- B₂H₆/MgO(100) adsorption system with a bare substrate, adsorbed as the whole molecule, 0.71 per square nanometre: r²SCAN+rVV10 (remark: at best metastable, as a reacted form is lower in r2SCAN+rVV10) shortest nonbonded distance from adsorbate H to surface Mg 2.52 Å, largest change in B-H bond length on adsorption 0.007 Å